r2SCAN with the gap of HSE06, with independent particles predicts that wolframite-type ScTaO4 in P2/c has a largest principal static electronic refractive index n(0) of 2.12 and a WDD single-effective-oscillator energy Eo of 9.2 eV.

r2SCAN with the gap of HSE06, with independent particles gives Lu3Mg2AlTi2O12 in I41/acd a largest principal static electronic refractive index n(0) of 1.95 and a WDD single-effective-oscillator energy Eo of 10.2 eV.

r2SCAN with the gap of HSE06, with independent particles gives Be2Ga2SnO7 in Cmc21, No. 36 a largest principal static electronic refractive index n(0) of 1.75 and a WDD single-effective-oscillator energy Eo of 10.9 eV.

r2SCAN with the gap of HSE06, with independent particles gives TaBO4 in I41/a a largest principal static electronic refractive index n(0) of 2.23 and a WDD single-effective-oscillator energy Eo of 9.1 eV.

r2SCAN with the gap of HSE06, with independent particles predicts that Al2Si2O7 in C2/m, No. 12 has a largest principal static electronic refractive index n(0) of 1.69 and a WDD single-effective-oscillator energy Eo of 14.2 eV.

r2SCAN with the gap of HSE06, with independent particles predicts that Be2Si3CN4 in I-4m2, No. 119 has a largest principal static electronic refractive index n(0) of 2.13 and a WDD single-effective-oscillator energy Eo of 10.6 eV.

r2SCAN+rVV10 with the gap of HSE06, with independent particles predicts that wurtzite BeS in P63mc has a largest principal static electronic refractive index n(0) of 2.24 and a WDD single-effective-oscillator energy Eo of 8.7 eV.